Calculated properties

We ran r2SCAN meta-GGA on V3Ag (P4/nmm) and found that its atomic volume is 14.7 A^3/atom.